Calculated properties

Calculations on Ca1 Cu2 Zn3 (P6/mmm, #191) with r2SCAN meta-GGA yield a total magnetic moment per atom of 0.00 μB per atom. Calculations on S2 Se1 Zn3 (Cc, #9) with DD-RSH-CAM with spin-orbit coupling yield a calculated Eg of 3.58 eV. Calculations on the Cl interstitial in Al3 Co1 (C2/m, #12) with r2SCAN meta-GGA (remark: with the framework broken) yield a binding energy Eb of one inserted Cl atom of -0.91 eV. Calculations on a Pd atom occupying a La lattice site in Cl2 H1 La2 N1 (Ibam, #72) with r2SCAN, against HSE06's band edges yield a position of the defect's donor level below E_CBM of 2.67 eV, an acceptor transition level relative to the valence band maximum of 1.35 eV and a deepest defect transition level, from the nearer of the VBM and CBM of 1.35 eV.